First-principles data

[rev-vdW-DF2] a 3-atom Bi cluster on bare α-Al2O3(0001), lowest form found, unreacted with the surface (remark: the same calculation in r2SCAN+rVV10 missed its lab check; the flat form isn't level): binding energy per atom against isolated adatoms (positive if bound) = 1.23 eV, energy to detach one atom as an isolated adatom = 1.73 eV, binding energy per atom against free atoms (positive if bound) = 2.33 eV
[harmonic transition-state theory on r2SCAN+rVV10//rev-vdW-DF2] MoF(ads) → Mo(ads) + F(ads) on C-covered Mo(110) (8.9 C atoms/nm²), surface cell area 1.12 nm² (remark: the same calculation in rev-vdW-DF2 missed its lab check on clean surfaces' barriers; the surface itself rearranges; the layer rearranges into a higher form than its reference, and a lower one may exist; the layer has a lower arrangement that the search missed; the barrier may be too high, as the path starts above the reactants' lowest state; may include a further rebuilding of the surface; the barrier may be too low, as DFT didn't follow the whole path): log10 of the forward rate constant in s⁻¹ (200 °C) = 0.8, log10 of the forward rate constant in s⁻¹ (300 °C) = 2.8, log10 of the forward rate constant in s⁻¹ (400 °C) = 4.2
[rev-vdW-DF2//PBE0-D3(BJ)] gas-phase reaction Al(N(CH3)2)2(CH3O) → Al(N(CH3)2)(CH3N)(CH3O) + CH3 (remark: not checked against measurements): reaction enthalpy at 298 K = 356.0 kJ/mol
[rev-vdW-DF2] dissociation of adsorbed SiH3N(C(CH3)(NCH(CH3)2))(CH(CH3)2) into adsorbed iPr-amd and adsorbed SiH3 on Ni/Si-terminated NiSi(111), iPr-amd: N,N'-diisopropylacetamidinate (remark: this method missed its lab check): activation barrier from the adsorbed reactant = 0.75 eV, energy of the transition state relative to the gas-phase reactant = -0.61 eV
[transition-state theory on rev-vdW-DF2//r2SCAN+rVV10] clean Co(0001), reaction Hf(NMe2)4 → Hf(NMe2)3* + NMe2* (Hf(NMe2)4 = tetrakis(dimethylamido)hafnium) at a full inhibitor layer of acetic acid (bound by AcOH → C2H3O2* + ½ H2; 6.8 per nm²), 1.47 nm² slab cell, gas phase at 10 Pa (remark: not checked against measurements; a structure isn't fully relaxed; from a constrained structure, not a true saddle; the final products' energy is unknown; the inhibitors move aside, over an unknown barrier; with estimated vibrations): log10 of the net rate per site in s⁻¹, ignoring competing reactions (150 °C) = -43.1, log10 of the net rate per site in s⁻¹, ignoring competing reactions (250 °C) = -35.9, log10 of the net rate per site in s⁻¹, ignoring competing reactions (350 °C) = -31.0
[optB88-vdW//rev-vdW-DF2] the reaction CH2C* → CH2* + C* on Si-terminated C49-TiSi2(021) (axes a < c < b) (remark: the same calculation in rev-vdW-DF2 missed its lab check): activation barrier from the adsorbed reactant = 0.98 eV
[r2SCAN+rVV10] α-cristobalite SiO2(101) with a single-silanol density of 4.9 nm⁻², band of the bend of CH bonded to two C and Ru (mixed with the skeletal bend at CH bonded to two C and Ru; the 5th highest in wavenumber of 5 such; 6 modes per cell) at the reacting site after the step O-H* + Ru(EtCp)(dmpd) → O-Ru(EtCp)* + Hdmpd (dmpd = 2,4-dimethylpentadienyl), cell area 1.6 nm² (remark: the product may have lower forms): share of the named motion in the band = 67 %
[B2GP-PLYP-D3(BJ)//ωB97X-D3(BJ)] gas-phase dissociative electron attachment e⁻ + GeCl(OEt) → GeCl + OEt⁻ (remark: not checked against measurements): thermochemical threshold energy at 0 K = 2.39 eV
[LAK on r2SCAN geometries] amorphous ternary oxide containing indium and gallium in a mole ratio of 1 to 5, Ga atom (bonded to 5 O; to 6 O without the defect; 2.26 Å from the defect) at an O vacancy (charge 0; the missing O was bonded to 4 Ga; nearest metals Ga at 1.3 Å, Ga at 1.6 Å, Ga at 2.3 Å, Ga at 2.3 Å and Ga at 3.4 Å) (remark: such values missed their lab check; a learned potential made the glass): quadrupole coupling C_Q of ⁷¹Ga = 20.4 MHz
[LAK on r2SCAN geometries] amorphous InGaZnO4 of low density (4.75 g/cm³), O atom (bonded to 2 In and 1 Ga; 3.38 Å from the defect) at an O vacancy holding one H (charge +1; as H on metal; the missing O was bonded to 1 In, 1 Ga and 1 Zn; nearest metals Zn at 1.8 Å, Ga at 2.2 Å, In at 2.2 Å, Ga at 3.2 Å and Zn at 3.7 Å) (remark: such values missed their lab check; a learned potential made the glass): quadrupole coupling C_Q of ¹⁷O = 4.09 MHz
[r2SCAN] amorphous ternary oxide containing indium and gallium in a mole ratio of 3 to 1, Ga atom (bonded to 5 O; 3.51 Å from the defect) at interstitial H (charge -1; as a hydroxyl; nearest metals In at 2.6 Å, Ga at 2.6 Å, In at 2.8 Å, In at 2.8 Å and In at 3.1 Å) (remark: not checked against measurements; a learned potential made the glass; it may ionize in a larger cell; metals trap two of the electrons, and in HSE06 such forms are almost never as stable as charge +1; includes a lasting rearrangement of the glass; without the cell's charged background, about 0.2 eV higher per unit of positive charge; with the core hole its sign may differ): initial-state Ga 1s binding-energy shift (relative to its element's mean in the defect-free film) = -0.05 eV, initial-state Ga 1s binding-energy shift (relative to the same atom without the defect) = 0.27 eV
[r2SCAN+rVV10] wurtzite AlN (0001) film sandwiched between short-circuited SrO-terminated SrMoO3(001) electrodes, 8 cation planes thick, cubic perovskite SrMoO3 strained to fit the film, single domain (remark: not checked against measurements): lower principal strain of the electrode to fit the film (positive if tensile) = -4.6 %, higher principal strain of the electrode to fit the film (positive if tensile) = -0.9 %
[ωB97M-V/SMD//B3LYP-D4 with no outer waters] aqueous C3H5NO3²⁻, singlet; ligand, in any protonation state: L-serinate: intrinsic atomic orbital charge on the most negative donor atom = -1.05 e, intrinsic atomic orbital charge on the most positive H = 0.283 e
[RPBE//rev-vdW-DF2] the reaction HI* → H* + I* on Al-terminated Al3Ta(110) (remark: no saddle, as the path falls straight to the products): energy of the proposed path's top above the adsorbed reactant = 0.00 eV, energy of the proposed path's top relative to the gas-phase reactant = 0.01 eV
[r2SCAN+rVV10//PBE0-D3(BJ)] gas-phase reaction CH3CH(CH3)OH → CH3CHOH + CH3 (remark: not checked against measurements): reaction enthalpy at 298 K = 326.1 kJ/mol
[B3LYP-D4/C-PCM with 12 explicit outer waters] aqueous [Au(S2O3)(H2O)]⁻, linear, singlet, ligand bound by 1 S; ligand, in any protonation state: thiosulfate: mean bond length from Au to the ligand's S = 2.280 Å, mean bond length from Au to water = 2.112 Å, number of hydrogen bonds donated to the outer waters = 2, number of hydrogen bonds accepted from the outer waters = 8
[B2GP-PLYP-D3(BJ)//ωB97X-D3(BJ)] the gas-phase dissociative ionization e⁻ + InHCl → InCl + H⁺ + 2 e⁻ (remark: not checked against measurements): thermochemical threshold energy at 0 K = 14.21 eV
[binary-encounter-Bethe (BEB) theory on Hartree-Fock orbitals with an ωB97M-V threshold] gaseous BClI, name: chloroiodoboron (remark: not checked against measurements): total electron-impact ionization cross section at 70 eV = 9.94 Å², total electron-impact ionization cross section at 100 eV = 9.26 Å², total electron-impact ionization cross section at 200 eV = 6.89 Å², total electron-impact ionization cross section at 500 eV = 3.84 Å², total electron-impact ionization cross section at 1000 eV = 2.28 Å²
[PBE0-D3(BJ)] gaseous vtms, vtms: vinyltrimethylsilane, SiC5H12: C-H distance = 1.09 Å, C-C distance = 1.33 Å, shortest Si-C distance = 1.870 Å, longest Si-C distance = 1.88 Å
[optB88-vdW//r2SCAN+rVV10] bare Ru(0001), reaction HfCp(NMe2)3 → C11H22HfN3* + H* (by C-H scission; HfCp(NMe2)3 = (cyclopentadienyl)tris(dimethylamido)hafnium) at a full inhibitor layer of trimethylamine (bound by NMe3 → C3H8N* + ½ H2; 3.2 per nm²), 1.57 nm² cell (remark: not checked against measurements; the inhibitors move aside, over an unknown barrier): reaction energy (from the separated reactants to the adsorbed products) = 0.03 eV
[harmonic transition-state theory on r2SCAN+rVV10//rev-vdW-DF2] reaction AlH3(N(CH3)3)* → AlH2(N(CH3)3)* + H* on Al/Sc-terminated Al3Sc(111) precovered with 10.3 Sc per nm², surface cell area 1.16 nm² (remark: the same calculation in rev-vdW-DF2 missed its lab check on clean surfaces' barriers; may include the slab's own magnetism; it may split as it lands; the saddle has no imaginary mode on a rigid slab; may be too fast, as any rise to the separated fragments isn't counted): log10 of the forward rate constant in s⁻¹ (200 °C) = 12.2, log10 of the forward rate constant in s⁻¹ (300 °C) = 12.3, log10 of the forward rate constant in s⁻¹ (400 °C) = 12.4
[r2SCAN] amorphous In-Ga-Zn oxide (In:Ga:Zn = 2:1:3), O atom (bonded to 2 In and 1 Ga; 3.80 Å from the defect) at an O vacancy (charge +2; the missing O was bonded to 1 In, 1 Ga and 2 Zn; nearest metals Zn at 2.1 Å, Zn at 2.2 Å, In at 2.4 Å, Ga at 2.5 Å and In at 3.0 Å) (remark: not checked against measurements; a learned potential made the glass; without the cell's charged background, about 0.2 eV higher per unit of positive charge; with the core hole its sign may differ): initial-state O 1s binding-energy shift (relative to its element's mean in the defect-free film) = -0.27 eV, initial-state O 1s binding-energy shift (relative to the same atom without the defect) = 0.01 eV
[HSE06] O vacancy decorated with 2 H atoms near the amorphous HfO2/amorphous SiO2 interface, in the amorphous HfO2, 0.3 Å away from interface 1 (remark: one site in one model; not checked against measurements): binding energy (positive if bound) relative to 2 separate atoms of interstitial H 4.0 Å into the amorphous SiO2 (Fermi level at the CBM of amorphous HfO2) = 1.81 eV
[PBEsol on HSE06 geometries] monoclinic HfO2 (space group #14), H–N defect pair (H_i–N_i), charge -1, spin 1/2, about C1 symmetry, nucleus: N with 1 H at 1.01 Å and 3 Hf at 2.21 to 2.32 Å, part of the defect and with the most spin (remark: this charge is never the stable one): isotropic ¹⁴N hyperfine coupling a = 21.6 MHz, axial ¹⁴N hyperfine coupling b (A∥ = a + 2b) = 26.6 MHz, net spin on the atom (in its Voronoi cell) = 0.497 electrons
[PBEsol ΔSCF on r2SCAN+rVV10 geometries] clean RuAl(110) slab, Ti atom (bonded to 4 Br, and to Ru of the surface) of intact adsorbed TiBr4, surface coverage 1.00 nm⁻² (remark: its lab check passed, but had no case like this; partly dissociated, with a bond stretched by over 18%; its calibration, in a metal, may not carry over; at best metastable, as a reacted form is lower; less sure for a transition metal in a compound): core-level Ti 2p3/2 binding energy (from the Fermi level, calibrated to one measured line) = 454.56 eV
[PBEsol] tetragonal (P42/nmc) Hf0.5Zr0.5O2 with Ba on 6.25% of the cation sites and compensating vacancies on 3.12% of the O sites, clamped to the polar phase's (001) plane at +2% biaxial strain, in its own lowest orientation, one quasi-random Hf15Zr15Ba2O62 cell (remark: not checked against measurements; the tetragonal cell is distorted, and is tetragonal only on average): theoretical band gap (counting any defect levels) = 3.93 eV
[ωB97M-V//ωB97X-D3(BJ)] dissociation of Al(OSiH3)⁺ into Al⁺ and SiH3O in the gas phase (remark: not checked against measurements): dissociation energy at 0 K = 2.63 eV
[r2SCAN] PdGe (space group #62), [010](001) slip, spacing of the two atomic layers either side of the cut: 0.98 Å, lattice constants in the order b < a < c (remark: not checked against measurements): unstable stacking fault energy (relaxed only along the normal) = 1170 mJ/m², fraction of the slip at the energy's maximum (relaxed only along the normal) = 0.5, greatest restoring stress (relaxed only along the normal) = 11.33 GPa
[ωB97M(2)//PBE0-D3(BJ)] gas-phase reaction TiBr4 + NH3 → TiBr3(NH2) + HBr (remark: not checked against measurements; the barrier from the reactants' complex may be much higher): activation enthalpy at 298 K (one step, from separated reactants) = 91.8 kJ/mol
[transition-state theory on rev-vdW-DF2//r2SCAN+rVV10 (no better than guessing on published processes)] clean TiN(100) slab versus an a-Si3N4 slab with mixed termination (4.3 NH2 + 4.3 NH per nm²), initial uptake of SiH2I2 with no inhibitor, gas-phase precursor at a pressure of 10 Pa (remark: this method missed its lab check on sticking probabilities; first steps on ideal surfaces, not a film's selectivity; one patch of a glass that a learned potential made; the slab has a lower form; this approach missed its lab check on selectivity; uptake on TiN(100) may be too high): log10 of the uptake rate on TiN(100) over that on Si3N4 (250 °C) = 2.2
[ωB97M-V//ωB97X-D3(BJ)] gaseous Mo(NtBu)2Br, name: bromobis(tert-butylimido)molybdenum: change in the cation's energy on relaxing from the neutral's geometry = -0.46 eV, change in the anion's energy on relaxing from the neutral's geometry = -0.15 eV
[r2SCAN] Cu (space group #225), O_i–P_Cu defect pair, 108-site cell, 1.64 Å separation, no common host neighbours, O with 4 Cu neighbours (remark: not checked against measurements): binding energy (positive if they attract) = 0.465 eV